Calculated properties

According to HSE06 on r2SCAN geometries, an O atom (bonded to 2 Ga and 2 Zn; 3.56 Å from the defect) at interstitial H (charge +1; as a hydroxyl; nearest metals Ga at 2.4 Å, Zn at 2.6 Å, Ga at 2.6 Å, Zn at 3.1 Å and Ga at 3.1 Å) in amorphous Ga-Zn oxide (Ga:Zn = 5:1) (remark: such values missed their lab check; a learned potential made the glass; includes a lasting rearrangement of the glass; the sign means little, as η is near 1) has a quadrupole coupling C_Q of ¹⁷O of 3.37 MHz.

According to LAK on r2SCAN geometries, an O atom (bonded to 2 In, 1 Ga and 1 Zn; 2.96 Å from the defect) at an O vacancy holding one H (charge +1; as H on metal; the missing O was bonded to 2 In and 1 Ga; nearest metals Ga at 2.0 Å, In at 2.3 Å, In at 2.7 Å, Zn at 3.7 Å and Ga at 3.8 Å) in amorphous In-Ga-Zn oxide (In:Ga:Zn = 10:1:1) (remark: such values missed their lab check; a learned potential made the glass) has a quadrupole coupling C_Q of ¹⁷O of 1.25 MHz.

According to r2SCAN meta-GGA, an O atom (bonded to 3 In and 1 Ga; 3.24 Å from the defect) at interstitial H (charge +1; as a hydroxyl; nearest metals In at 2.3 Å, In at 2.5 Å, In at 2.8 Å, In at 2.8 Å and In at 2.8 Å) in non-crystalline In-Ga oxide of metal composition In:Ga = 2:1 (remark: such values missed their lab check; a learned potential made the glass) has a quadrupole coupling C_Q of ¹⁷O of -2.39 MHz and a field-gradient asymmetry η of 0.70.

According to HSE06 on r2SCAN geometries, an O atom (bonded to 1 In and 3 Zn; to 1 In and 4 Zn without the defect; 2.31 Å from the defect) at an O vacancy (charge +2; the missing O was bonded to 4 Zn; nearest metals Zn at 2.0 Å, Zn at 2.1 Å, Zn at 2.3 Å, Zn at 2.5 Å and Zn at 3.3 Å) in non-crystalline In-Zn oxide of metal composition In:Zn = 1:5 (remark: such values missed their lab check; a learned potential made the glass; includes a lasting rearrangement of the glass) has a quadrupole coupling C_Q of ¹⁷O of -2.09 MHz.